Task: estimate the LDA result for Be₂Ag₄SiGeSe₈ (Amm2) (remark: doubtful: it includes the strain energy of another functional's geometry).
Answer: formation energy -0.3 eV/atom

Task: estimate the r2SCAN result for RbKCsP (P6₃mc).
Answer: formation energy -0.3 eV/atom

Q: What does PBEsol give for Ca2Au2AsSb (P3m1)?
A: The formation energy is -0.8 eV/atom.

Q: What does WC give for In5N2As2Sb (Cm) (remark: doubtful: it includes the strain energy of another functional's geometry)?
A: The formation energy is 0.0 eV/atom.

Q: What does LDA give for LiZr₃O₆ (Cm) (remark: doubtful: it includes the strain energy of another functional's geometry)?
A: The formation energy is -3.5 eV/atom.

Q: What does LDA give for Mn2Au10AlIn (I4/mmm) (spins ferromagnetic) (remark: doubtful: it includes the strain energy of another functional's geometry)?
A: The formation energy is 0.0 eV/atom.

Task: estimate the PBEsol result for WNi₇ (I4/mmm).
Answer: formation energy 0.0 eV/atom

In experiments on SnO2 (P42/mnm), the formation enthalpy is -577.6 kJ/mol (298 K).
Q: What does HSE06 give for anatase-type SnO₂ (I4₁/amd) (remark: doubtful: it includes the strain energy of another functional's geometry)?
A: The formation energy is -1.7 eV/atom.